First-principles data

| crystal | symmetry | case | theory | result |
|---|---|---|---|---|
| TaPtS4 | P2/m | at 0.5 GPa | DFT (LDA) | density of states within about 0.2 eV of the Fermi level 0.559 states/eV per atom |
| Sr2TiRuO6 | I4/m | +0.5% equibiaxial strain in (001) | MACE-MPA-0 (machine-learned potential) | energy relative to the unstrained cell 0.455 meV/atom; mean in-plane stress, positive in tension 1.157 GPa |